DFT results

* beta-silicon nitride (space group P63/m), complex of Si-site P and Si-site Ti, C1 geometry, q = -2: RPBE at r2SCAN's lattice defect bond length d_P-N (shortest) 1.670 Å
* gaseous Hf(SiH3)(NMe2)3⁻, doublet, anion of: tris(dimethylamido)(silyl)hafnium: ωB97X-D3(BJ) (remark: the ion is at best metastable) energy of zero-point vibrations 7.220 eV
* Si(111), with one H on each top Si atom, then modified (added HF: 5.2 per nm²), recoil ejection of F from the surface, kick along the outward normal to the F atom, which has 1 F-Si bond to the surface and is outermost, 1.15 nm² cell at 0 K: r2SCAN molecular dynamics (remark: this method missed its lab check on differences between elements' cohesive energies) recoil energy threshold 8.51 eV, minimum recoil energy for ejection over the removal energy at frozen geometry 1.26
* near-interface O vacancy in SiO2/Si(001), 0.1 Å into the Si from interface 1, total charge 0, reaction: Si-Si + HCl → Si-Cl + H-Si: r2SCAN+rVV10 + transition-state theory with a kT/h prefactor (remark: one path at one site in one model; not checked against measurements) decadic logarithm of the forward rate constant in 1/s, corrected for zero-point energy, at 125 °C 0.3, decadic logarithm of the forward rate constant in 1/s, corrected for zero-point energy, at 400 °C 5.7, log10 of the ZPE-corrected reverse rate constant in s⁻¹ at 125 °C 4.4, log10 of the ZPE-corrected reverse rate constant in s⁻¹ at 400 °C 8.1
* amorphous ternary oxide containing indium and gallium in a mole ratio of 1 to 5, O atom (bonded to 3 Ga at 1.86 to 1.93 Å), defect-free, melt-quenched sample 3: HSE06 on r2SCAN geometries (remark: such values missed their lab check; a learned potential made the glass) NQCC C_Q for ¹⁷O 6.42 MHz
* a-In–Ga–Zn–O with cation ratio In:Ga:Zn = 5:1:6, O atom (bonded to 1 In, 1 Ga and 1 Zn; to 1 In, 1 Ga and 2 Zn without the defect; 3.62 Å from the defect) at interstitial H (charge +1; as a hydroxyl; nearest metals Zn at 2.4 Å, Zn at 2.4 Å, In at 2.6 Å, Ga at 2.7 Å and In at 2.9 Å): HSE06 on r2SCAN geometries (remark: such values missed their lab check; a learned potential made the glass; the sign means little, as η is near 1) NQCC C_Q for ¹⁷O 3.60 MHz
* a-In–Ga–Zn–O with cation ratio In:Ga:Zn = 2:1:1, In atom (neighbours O at 2.11, 2.18, 2.20, 2.21, 2.25 and 2.64 Å; nearest metal Zn at 3.24 Å; 3.97 Å from the defect) at an O vacancy with one H 2.3 Å away (charge 0; as H on metal; the missing O was bonded to 4 In; the metals nearest to the vacant site are In at 1.9 Å, In at 2.3 Å, In at 2.6 Å, In at 2.8 Å and In at 3.5 Å): r²SCAN (remark: not checked against measurements; a learned potential made the glass; this method's Ga and In couplings were 30 to 70% too small in two measured radicals; the isotropic part lacks core polarization; this form is never the stable one in HSE06) isotropic part of the ¹¹⁵In hyperfine tensor 68.3 MHz, principal value of A(¹¹⁵In) with the smallest magnitude 67.2 MHz, A_mid(¹¹⁵In) (hyperfine principal value of intermediate magnitude) 67.4 MHz, strongest principal hyperfine coupling to the indium-115 nucleus 70.2 MHz
* reaction NbCp2* + H* → Nb(Cp)* + CpH* on Si-terminated NbSi2(10-12): harmonic transition-state theory on RPBE//rev-vdW-DF2 (remark: a lower path, on which other bonds change too, may exist; the barrier may be far too high, as the path may not begin at the reactant's lowest pose; the path's real top is probably higher; only an estimate, as no saddle converged) common logarithm of the rate constant of the back reaction in s⁻¹ per site, at 300 °C and unit coverages -8.8
* a-In–Ga–Zn–O with cation ratio In:Ga:Zn = 1:2:1, Ga atom (neighbours O at 1.85, 1.86 and 1.87 Å; H at 1.56 Å; nearest metal In at 3.12 Å; 1.56 Å from the defect) at interstitial H (charge -1; as H on metal; nearest metals Ga at 1.6 Å, Zn at 2.6 Å, Ga at 2.8 Å, Zn at 2.9 Å and In at 3.0 Å): LAK on r2SCAN geometries (remark: such values missed their lab check; a learned potential made the glass; usually not the lowest form at this charge; includes a lasting rearrangement of the glass) nuclear quadrupole coupling constant C_Q of ⁷¹Ga -15.1 MHz, electric field gradient asymmetry parameter 0.73
* ZnInGaO4 (indium gallium zinc oxide) (space group R3m), Ga-site Ag, ordered structure, neutral defects, concentration 1 × 10²⁰ cm⁻³, directionally averaged: HSE06 (partly with r2SCAN force constants) + T-matrix and Boltzmann transport (remark: the same calculation in r2SCAN missed its lab check; the real, disordered material conducts heat much less well) phonon thermal conductivity at 300 K with mean free paths limited to 20 nm by boundary scattering 4.97 W/(m·K), phonon thermal conductivity at 300 K with mean free paths limited to 100 nm by boundary scattering 8.27 W/(m·K), phonon thermal conductivity at 300 K with mean free paths limited to 1000 nm by boundary scattering 13.7 W/(m·K)
* N diffusion along the coincidence interface of Rh(111) with TiN(001), surface cell ratio 16:11, misorientation 4.3°, ε1 = 2.4% and ε2 = -0.8% in TiN: r²SCAN (remark: this method missed its lab check; an idealized interface) total activation energy for diffusion along [-101] 1.21 eV, total activation energy for diffusion along [1-21] 1.21 eV, change in diffusion activation energy from bulk to boundary (direction of lowest activation energy) -0.03 eV, Qgb − Qv + E_seg (minimum over directions, E_seg < 0 for segregation) -1.21 eV
* gas-phase ligand exchange Cu(iPr-amd) + SiH(CH3)3 → CuH + Si(CH3)3(N(C(CH3)(NCH(CH3)2))(CH(CH3)2)), iPr-amd: N,N'-diisopropylacetamidinate: PW6B95-D3(BJ)//ωB97X-D3(BJ) (remark: not checked against measurements) ΔrH(298 K) 16.2 kJ/mol